Computed values

PBEsol gives gallium replacing cobalt (GaCo) (site 2 of 2) in kotoite-type Co3B2O6 (site fraction 1/12) (remark: not the ground state) a theoretical energy gap between occupied and unoccupied states of 0.000 eV.

LDA predicts that a neutral gallium monovacancy (VGa) (site 2 of 4) in InGa4AlSb6 (#6) (24-atom host supercell) has a theoretical energy gap between occupied and unoccupied states of 0.000 eV.

LDA gives a neutral tin monovacancy (VSn) (next to 2 Ge and 2 Si) in Si5Ge3Sn2 (#44) (30-atom host supercell) a theoretical energy gap between occupied and unoccupied states of 0.000 eV.

PBEsol gives cadmium replacing indium (CdIn) (next to 1 As and 3 Sb) in InAlAsSb (#160) (site fraction 1/8) (remark: doubtful: the moment doesn't fit the electron count, so bands are partly filled on this k-mesh) a theoretical energy gap between occupied and unoccupied states of 0.000 eV.

SCAN predicts that Hg2ZnSe3 (P3m1) has a theoretical energy gap between occupied and unoccupied states of 0.000 eV.

r2SCAN+SOC predicts that tungsten replacing aluminum (WAl) in Ti4AlN3 MAX phase (dopant: W, 12.5%) has a theoretical energy gap between occupied and unoccupied states of 0.000 eV.

HSE06 gives a neutral S-on-Se antisite in Cu2CdSnS3Se (Cm) (32-atom cell) a theoretical energy gap between occupied and unoccupied states of 1.011 eV.

HSE06 gives a neutral strontium monovacancy (VSr) in Sr2FeNbO6 (#14) (40-atom host supercell) (remark: not the ground state) a theoretical energy gap between occupied and unoccupied states of 0.000 eV.